DFT results

r2SCAN with spin-orbit coupling in second variation gives iron monoboride (space group Cmcm, orthorhombic) an orbital moment of the most magnetic atom in r2SCAN of 0.023 μB. r2SCAN with spin-orbit coupling in second variation gives Fe₁₂BP₅ (space group P6̄2m, hexagonal) an orbital moment of the most magnetic atom in r2SCAN of 0.041 μB. r2SCAN with spin-orbit coupling in second variation predicts that AlCo₅ (space group Cmmm, orthorhombic) has an orbital moment of the most magnetic atom in r2SCAN of 0.068 μB. r2SCAN with spin-orbit coupling in second variation gives CrPoI (space group C2/m, monoclinic) an orbital moment of the most magnetic atom in r2SCAN of 0.065 μB.